First-principles data

At the ωB97M-V/C-PCM//B3LYP-D4 level, the aqueous oxidation of the Si-Ge bond of SiHF2-GeH3 (a cluster model of SiGe) by HO2⁻ (3 further explicit waters, etchant at 1 mol/L, multistep oxidation) (remark: this method missed its lab check; ωB97M-V's barriers for Ge and SiGe are far above those from measured etch rates) shows a ΔG‡(25 °C, largest rise from reactants or any earlier minimum) of 38.3 kJ/mol and a log₁₀(k_TST/s⁻¹) per bond (25 °C, [etchant] = 1 M) of 6.1.
According to ωB97M-V//r2SCAN+rVV10, the reaction [C5H13O2Si]* + Mo(cht)(CO)3 → [C5H13O2Si]Mo(cht)(CO)2* + CO (Mo(cht)(CO)3 = tricarbonyl(cycloheptatriene)molybdenum) at a full inhibitor layer of trimethoxy(propyl)silane (bound by Si(nPr)(OMe)3 + H* → SiC5H13O2* + CH4O; 2.8 per nm²), less one molecule per cell, on amorphous SiO2 with 4.1 OH per nm² (1.45 nm² cell) (remark: not checked against measurements; one patch of a glass that a learned potential made; the slab has a lower form) has a ΔEr for forming the adsorbed products from the non-interacting reactants of 0.32 eV and a reaction energy to the fully separated products, referenced to the separated reactants of 0.44 eV.
According to PBE0-D3(BJ)//ωB97X-D3(BJ), the gas-phase dissociative ionization e⁻ + Ti(OEt)4 → Ti(OEt)3⁺ + OEt + 2 e⁻ (remark: not checked against measurements; a structure keeps a stray imaginary mode) has a thermochemical threshold at 0 K of 10.28 eV.
At the DD-PBE0 on HSE06 geometries level, a Pt_Zn center in zincite (ZnO) (charge +2, spin 1, about C3v symmetry, nucleus: Pt with 5 O at 2.00 to 2.03 Å, part of the defect and with the most spin) (remark: transition-metal guests' couplings missed their lab check; the ground state is unsure; much of the isotropic part may be the PAW potential's error; the orbital term is left out, and may be large) shows an isotropic hfcc for ¹⁹⁵Pt of -1207 MHz.
At the transition-state theory on r2SCAN+rVV10 level, the reaction Ru(EtCp)2 → Ru(EtCp)* + EtCp* (Ru(EtCp)2 = bis(ethylcyclopentadienyl)ruthenium) at a full inhibitor layer of 3-hexyne (bound by hexyne → C6H9* + ½ H2; 3.4 per nm²) on clean W(110) (1.48 nm² periodic slab, gas held at 10 Pa) (remark: not checked against measurements; from a constrained structure, not a true saddle; its electronic state is in doubt; with estimated vibrations) shows a base-10 logarithm of the Arrhenius A factor for reaction from the adsorbed precursor state in s⁻¹ at 250 °C of 12.6 and a log10 of the forward rate constant from the adsorbed state (s⁻¹) at 250 °C of -72.9.
At the a collision-limit estimate on r2SCAN-D4//PBE0-D3(BJ) level, the gas-phase reaction ReBr2 → ReBr + Br (remark: not checked against measurements; a ground state's spin is unsure; the program warned about an electronic state) shows a log10 k∞ (s⁻¹), upper bound, 200 °C of -31.5, a log10 k∞ (s⁻¹), upper bound, 300 °C of -23.1 and a log10 k∞ (s⁻¹), upper bound, 400 °C of -17.2.
At the r2SCAN+rVV10 level, Pca2₁ Hf0.5Zr0.5O2 with 6.25% Al on cation sites, compensated by vacancies on 1.56% of O sites (in-plane lattice fixed to the polar phase's (111) plane at +2% biaxial strain, most stable orientation of this phase, one Hf15Zr15Al2O63 special quasirandom structure) shows an effective coordination number of O of 3.2 and a mean bond distance of O to its bonded neighbours of 2.117 Å.
At the DFT (r2SCAN) level, chlorine at a Σ19 [1-10](116) symmetrical tilt grain boundary in body-centered cubic molybdenum (interstitial site, solute coverage 3.27 atoms/nm²) (remark: the solute changed the boundary's structure) shows a smallest distance between an chlorine atom and any molybdenum atom of 2.34 Å, a Bader partial charge on the Cl solute of -0.95 e and a segregation-induced normal expansion of the grain boundary, relative to the undecorated boundary of 0.36 Å.
According to RPBE-D3//r2SCAN+rVV10, TiCl4 adsorbed on bare bixbyite Y2O3(111) (coverage 0.52 per nm², reacted: split into TiCl3 (on O) and Cl (on Y), 1 Ti-Cl bond opened) (remark: not checked against measurements; other products may be lower) has a reactive chemisorption energy, gas-phase reference (negative = exothermic) of -3.35 eV.
At the DD-PBE0 on HSE06 geometries level, Cr on Al's site in alpha-Al2O3 [R-3c] (charge 0, spin 3/2, about C3 symmetry) shows a total aluminum spin population of 0.02 electrons, a total chromium spin population of 2.83 electrons and a total oxygen spin population of 0.14 electrons.
At the r2SCAN+rVV10 level, the 4-formula-unit SrTiO3 perovskite supercell with 3 Ba substituted for Sr (lowest arrangement found, (111) film at 0% biaxial strain, space group Pm, pseudocubic axes a ≤ b ≤ c) (remark: not checked against measurements; for one orientation of the dopants; the cell is polar, so this may be a frozen ferroelectric's response; omits the quantum motion that keeps real SrTiO3 non-polar; includes local shifts around the defects) shows a point-charge polarization with formal ionic charges of 21.1 μC/cm2.
According to DD-r2SCAN, an Os_Si center in β-Si3N4 (N↑ − N↓ equivalent to 1 μB at q = -1 and 0 μB at q = -2, higher-lying local minimum at q = -1) (remark: one charge is never the lowest (negative U); the spin is unsure; such values missed their lab check) has a vertical photoluminescence energy for electron capture at charge -1 of 3.58 eV, a vertical defect-to-conduction-band transition energy, initial charge -2 of 5.24 eV, a photon energy of vertical emission on hole capture at charge -2, if radiative of 1.71 eV and an optical ionization energy (vertical) for hole detrapping from charge -1 of 3.38 eV.
According to transition-state theory on r2SCAN+rVV10, one Kr atom in fluorosilicate glass (SiOF) with 7% F (modelled as Si36F8O68) (remark: not checked against measurements; the glass is a bond-switching model; uncertain by an order of magnitude or more; a real film may be far more permeable) has a log10 P (P in mol m⁻¹ s⁻¹ Pa⁻¹, dilute gas, 200 °C, median of 5 cells) of -24.2, a log10 P (P in mol m⁻¹ s⁻¹ Pa⁻¹, dilute gas, 400 °C, median of 5 cells) of -21.2 and a log10 P (P in mol m⁻¹ s⁻¹ Pa⁻¹, dilute gas, 900 °C, median of 5 cells) of -18.2.
At the r2SCAN+rVV10 level, SiH3(NEt2) adsorbed on Ru(0001), with a quarter layer of O in hcp hollows (2×2) (non-dissociative adsorption, θ = 0.99 nm⁻²) (remark: at best metastable, as a reacted form is lower in r2SCAN+rVV10) shows a d_min(Si_ads-Ru_surf) of 2.90 Å, a d_min(H_ads-Ru_surf) of 1.71 Å, a largest Si-H bond length change upon adsorption of 0.123 Å and a largest Si-N bond length change upon adsorption of -0.013 Å.
At the DFT (PBEsol) level, the Si vacancy on Si-terminated fluorite CoSi2(311) (non-reconstructed surface, lowest-γ termination) (remark: the same calculation in r2SCAN missed its lab check on pure metals' adatoms; a lower path may exist; this ideal face wouldn't be stable in equilibrium) shows a diffusion barrier Em perpendicular to [0-11] of 1.23 eV and an Ea of diffusion ⊥ [0-11], formation energy included, stoichiometric crystal at 300 °C of 1.73 eV.
At the r2SCAN+rVV10//rev-vdW-DF2 level, adsorbed N(CH3)2 on the Al/Ir-terminated (110) surface of IrAl (simulation cell of 1.02 nm² in the surface plane) (remark: not checked against measurements) shows a ΔEf per adsorbate at θ = 1.0 nm⁻² (ref. CH4(g), NH3(g), H2(g)) of 1.51 eV, a ΔEf per adsorbate at θ = 2.0 nm⁻² (ref. CH4(g), NH3(g), H2(g)) of 1.44 eV, a ΔEf per adsorbate at θ = 2.9 nm⁻² (ref. CH4(g), NH3(g), H2(g)) of 1.47 eV, a ΔEf per adsorbate at θ = 3.9 nm⁻² (ref. CH4(g), NH3(g), H2(g)) of 1.44 eV, a ΔEf per adsorbate at θ = 4.9 nm⁻² (ref. CH4(g), NH3(g), H2(g)) of 1.91 eV and a ΔEf per adsorbate at θ = 5.9 nm⁻² (ref. CH4(g), NH3(g), H2(g)) of 2.24 eV.